Computed values

Compound & Symmetry & Case & Functional & Remark & Result \\
\hline
Bi-substitutional Sb in freestanding ML BiOCl & - & - & r2SCAN+rVV10 & not checked against measurements & formation energy when neutral (from solid Sb and solid Bi) 0.36 eV \\
one S atom on free-standing monolayer 1H-MoS2 with two S vacancies, one in each face and as close as they can be & - & - & r2SCAN+rVV10 & r2SCAN+rVV10 missed the one such barrier measured; bonds of the sheet break open; only between two bound sites, not for getting free; assumes that the spin changes freely; leaving the opening costs more; changing places with one of the sheet's atoms may be far easier & barrier to pass through the sheet from where it lands 2.63 eV \\
CH$_2$CCHCCH$_2$* → CH$_2$CCHCCH* + H* step on the (001) face of Al/Cu-terminated η2-CuAl, indexed with b < c < a & - & - & r2SCAN+rVV10//rev-vdW-DF2 & not checked against measurements & reaction energy (each species adsorbed separately) 0.65 eV \\
amorphous Ga$_2$O$_3$ & - & Ga atom (bonded to 5 O; 2.40 Å from the defect) at interstitial H (charge -1; as a hydroxyl; nearest metals Ga at 2.4 Å, Ga at 2.6 Å, Ga at 2.8 Å, Ga at 2.8 Å and Ga at 2.9 Å) & r²SCAN & not checked against measurements; a learned potential made the glass; metals trap two of the electrons; without the cell's charged background, about 0.2 eV higher per unit of positive charge; with the core hole its sign may differ & initial-state Ga 1s binding-energy shift (relative to its element's mean in the defect-free film) 0.19 eV; initial-state Ga 1s binding-energy shift (relative to the same atom without the defect) 0.07 eV \\
CoSi$_2$ & Fm$\bar{3}$m & cleavage through a sheet of C on Si sites in the (111) plane, fluorite-type structure, 2.05 C per nm² (1 per 4 primitive surface cells), charge-neutral cell, cleaved between atomic planes 1.53 Å apart, Si-terminated on both sides, C on the relaxed surface after cleavage & r²SCAN & r2SCAN probably overstates the clean faces' magnetism & work function (of the face with C) 5.16 eV \\
HfO2 & Pca21 & W on Hf's site, charge +1, spin 1/2, about C1 symmetry, nucleus: O with 1 W at 1.93 Å and 2 Hf at 2.21 to 2.22 Å, 1.93 Å from the atom with the most spin & r2SCAN on HSE06 geometries & the electron may be partly the host's own & quadrupole coupling eQVzz/h of ¹⁷O 3.97 MHz; net spin on the atom (in its Voronoi cell) 0.063 electrons \\
ZrC & Fm-3m & Au on Zr's site & RPBE on r2SCAN geometries & not checked against measurements & solution energy (against bulk Au and bulk Zr) 6.79 eV \\
Janus MoSSe homobilayer with atomic sequence S-Mo-Se-Se-Mo-S and stacking sequence AbA BcB from bottom to top & - & compressive normal stress of 8 GPa across the layers, letters run bottom to top, capital letters denote anions & DFT-LDA & not checked against measurements & interlayer spacing between the facing atomic planes 2.622 Å; electrostatic potential step (vacuum above minus below) -119.9 mV; interlayer shear mode of rigid layers 40.1 cm-1; interlayer breathing mode of rigid layers 66.0 cm-1; splitting of the top two valence bands at K 165 meV; mean electrostatic potential at the upper layer's atoms minus the lower's -109.8 mV \\